LaGaOS2 (Pbcm); r2SCAN with independent particles and HSE06's gap, at 589 nm; birefringence at 589 nm, if that lies below the direct gap 0.151; refractive index at 589 nm, if that lies below the direct gap 2.54